crystal; system; functional; remark; result
bare TiN(100); reaction Cu(dmap)2 → Cu(dmap)* + dmap* (Cu(dmap)2 = bis(1-dimethylamino-2-propoxo)copper), 1.78 nm² cell, gas at 10 Pa; transition-state theory on rev-vdW-DF2//r2SCAN+rVV10; "this method missed its lab check on sticking probabilities; a higher saddle may lie on the way; a lower path may exist; a structure isn't fully relaxed; the adsorbed molecule has a nearly broken bond"; "Arrhenius activation energy of the reaction from the adsorbed state (250 °C) 0.66 eV; log10 of the rate constant of the reaction from the adsorbed state in s⁻¹ (250 °C) 6.7; log10 of the forward rate per site in s⁻¹, ignoring the reverse reaction (250 °C) 4.1"
bare ruthenium(0001); "reaction [C4H10O3P]H* + HfCl4 → [C4H10O3P]HfCl3* + HCl at a full inhibitor layer of butylphosphonic acid (bound by BuPO3H2 → PC4H10O3* + ½ H2; 5.7 per nm²), less one molecule per cell,, 1.57 nm² surface unit cell, gas-phase pressure of 10 Pa"; transition-state theory on rev-vdW-DF2//r2SCAN+rVV10; "not checked against measurements; a higher saddle may lie on the way; from a constrained structure, not a true saddle; the reference layer relaxed to a lower form; the top may be a constrained point on the way into the layer; with estimated vibrations"; "Arrhenius activation energy of the reaction from the adsorbed state (250 °C) 1.38 eV; log10 of the rate constant of the reaction from the adsorbed state in s⁻¹ (250 °C) -0.9; log10 of the reverse rate constant in s⁻¹ (250 °C) -12.4; log10 of the reaction probability per collision (250 °C) -15.5"
hydroxylated α-cristobalite SiO2(101) (4.9 single silanols/nm²); "reaction O-H* + MoCl5 → O-MoCl4* + HCl at a full inhibitor layer of (dimethylamino)trimethylsilane (bound by SiMe3(NMe2) + H* → SiC3H9* + C2H7N; 2.5 per nm²), 1.63 nm² surface unit cell, gas-phase pressure of 10 Pa"; transition-state theory on HSE06-D3(BJ)//r2SCAN+rVV10; "not checked against measurements; with estimated vibrations"; "Arrhenius activation energy of the reaction from the adsorbed state (400 °C) 1.80 eV; log10 of the rate constant of the reaction from the adsorbed state in s⁻¹ (400 °C) -2.8; log10 of the reverse rate constant in s⁻¹ (400 °C) 8.3; log10 of the reaction probability per collision (400 °C) -15.9"
amorphous HfO2 with 6.7 OH per nm²; "reaction O-H* + HfCl4 → O-HfCl3* + HCl at a full inhibitor layer of phenylphosphonic acid (bound by PhPO3H2 + OH* → PC6H5O3* + H* + H2O; 3.3 per nm²), 1.19 nm² cell, gas at 10 Pa"; transition-state theory on HSE06-D3(BJ)//r2SCAN+rVV10; "not checked against measurements; an unconfirmed saddle; one patch of a glass that a learned potential made; with estimated vibrations"; "Arrhenius activation energy of the reaction from the adsorbed state (250 °C) 1.06 eV; log10 of the rate constant of the reaction from the adsorbed state in s⁻¹ (250 °C) 2.9; log10 of the reverse rate constant in s⁻¹ (250 °C) 4.8; log10 of the reaction probability per collision (250 °C) -4.1"
bare W(110); "reaction Mo(PhEt)2 → C16H19Mo* + H* (by C-H scission; Mo(PhEt)2 = bis(ethylbenzene)molybdenum) at a full inhibitor layer of aniline (bound by aniline → C6H6N* + ½ H2; 2.7 per nm²), 1.48 nm² cell, gas at 10 Pa"; transition-state theory on r2SCAN+rVV10; "not checked against measurements; with estimated vibrations"; "Arrhenius activation energy of the reaction from the adsorbed state (250 °C) 0.78 eV; log10 of the prefactor of the reaction from the adsorbed state in s⁻¹ (250 °C) 11.6; log10 of the rate constant of the reaction from the adsorbed state in s⁻¹ (250 °C) 4.1; log10 of the reverse rate constant in s⁻¹ (250 °C) 3.2"
bare Cu(100); reaction HfCp(NMe2)3 → Hf(NMe2)3* + C5H5* (HfCp(NMe2)3 = (cyclopentadienyl)tris(dimethylamido)hafnium), 1.01 nm² cell, gas at 10 Pa; transition-state theory on rev-vdW-DF2//r2SCAN+rVV10; "this method missed its lab check on sticking probabilities; a higher saddle may lie on the way; crowded by its periodic images; the adsorbed molecule has a nearly broken bond; with estimated vibrations"; "Arrhenius activation energy of the reaction from the adsorbed state (250 °C) 0.86 eV; log10 of the rate constant of the reaction from the adsorbed state in s⁻¹ (250 °C) 2.6; log10 of the forward rate per site in s⁻¹, ignoring the reverse reaction (250 °C) -1.3"